Relaxed structures from a DFT study of XeF2 adsorbed on bare GaAs(110)

They can include metastable forms and reference structures, such as a clean host or a free molecule. Learned potentials proposed many of the starting structures, and made any amorphous part.

A slab (As30F2Ga30Xe), relaxed in r2SCAN+rVV10 with the first 24 atoms held:
63
Lattice="11.9803 0 0 0 11.2952 0 0 0 29" pbc="T T F"
As 1.997 1.584 5
As 5.99 1.583 5.001
As 9.984 1.584 5
As 1.997 7.231 5
As 5.99 7.231 5
As 9.984 7.231 5
Ga 0 0.397 5.671
Ga 3.993 0.396 5.671
Ga 7.987 0.396 5.671
Ga 0 6.044 5.671
Ga 3.993 6.044 5.671
Ga 7.987 6.044 5.671
Ga 1.996 2.787 7.159
Ga 5.99 2.787 7.159
Ga 9.984 2.787 7.159
As 0 4.211 7.239
As 3.993 4.21 7.239
As 7.987 4.21 7.239
Ga 1.997 8.434 7.158
Ga 5.99 8.434 7.159
Ga 9.984 8.434 7.158
As 0 9.858 7.238
As 3.994 9.858 7.238
As 7.987 9.858 7.238
As 1.997 1.322 9.149
As 6.01 1.361 9.225
As 9.959 1.397 9.229
Ga 4.053 5.724 9.181
Ga 7.998 5.677 9.239
Ga 11.937 5.704 9.188
As 1.999 7.086 9.199
As 9.977 7.146 9.264
As 6.014 7.151 9.27
Ga 4.011 11.218 9.291
Ga 7.995 11.199 9.299
Ga 11.937 11.255 9.261
Ga 2.005 2.852 10.998
As 4.034 4.192 11.027
As 0.008 4.217 11.068
Ga 6.033 2.795 11.214
As 8.026 4.22 11.198
Ga 1.874 8.549 11.157
Ga 10.01 2.777 11.269
As 7.981 9.783 11.376
As 3.94 9.889 11.428
As 11.934 9.997 11.363
Ga 5.936 8.349 11.475
Ga 10.053 8.374 11.454
F 1.613 7.09 12.421
Ga 8.015 0.431 12.838
Ga 4.021 0.619 12.88
Ga 8.081 5.964 12.888
Ga 0.311 5.6 13.042
Ga 4.027 5.316 13.155
Ga 11.888 0.348 13.27
As 1.965 1.944 13.257
As 6.053 1.727 13.458
As 9.927 1.742 13.49
As 10.213 7.039 13.549
As 5.899 6.974 13.566
As 2.101 4.275 14.444
F 0.304 10.603 14.654
Xe 2.39 8.089 15.608

A slab (As30F2Ga30Xe), relaxed in r2SCAN+rVV10 with the first 24 atoms held:
63
Lattice="11.9803 0 0 0 11.2952 0 0 0 29" pbc="T T F"
As 1.997 1.584 5
As 5.99 1.583 5.001
As 9.984 1.584 5
As 1.997 7.231 5
As 5.99 7.231 5
As 9.984 7.231 5
Ga 0 0.397 5.671
Ga 3.993 0.396 5.671
Ga 7.987 0.396 5.671
Ga 0 6.044 5.671
Ga 3.993 6.044 5.671
Ga 7.987 6.044 5.671
Ga 1.996 2.787 7.159
Ga 5.99 2.787 7.159
Ga 9.984 2.787 7.159
As 0 4.211 7.239
As 3.993 4.21 7.239
As 7.987 4.21 7.239
Ga 1.997 8.434 7.158
Ga 5.99 8.434 7.159
Ga 9.984 8.434 7.158
As 0 9.858 7.238
As 3.994 9.858 7.238
As 7.987 9.858 7.238
As 2.002 1.432 9.233
As 5.989 1.437 9.241
As 9.99 1.417 9.221
Ga 4.017 5.65 9.232
Ga 7.985 5.627 9.246
Ga 11.961 5.637 9.23
As 1.997 7.045 9.182
As 6.001 7.082 9.23
As 9.975 7.077 9.234
Ga 0.012 11.274 9.249
Ga 3.998 11.28 9.252
Ga 7.996 11.273 9.256
As 11.961 4.139 11.172
As 3.954 4.24 11.199
As 7.995 4.182 11.23
Ga 2.007 8.469 11.208
As 8.001 9.841 11.248
As 0.021 9.891 11.237
Ga 9.965 2.695 11.339
Ga 5.98 2.775 11.347
Ga 6.002 8.403 11.322
Ga 10.038 8.445 11.298
As 4.019 9.863 11.256
Ga 2.005 2.736 11.355
Ga 8.013 0.399 12.819
Ga 11.861 5.947 12.761
Ga 8.053 6.018 12.797
Ga 3.958 0.399 12.875
As 2.102 6.804 12.986
Ga 0.063 0.113 13.186
Ga 4.316 5.646 13.213
As 10.02 1.53 13.463
As 1.986 1.616 13.493
As 5.998 1.573 13.48
As 6.099 7.236 13.474
As 10.01 7.248 13.488
F 0.112 10.172 14.484
F 4.167 4.501 14.551
Xe 3.422 9.592 15.456
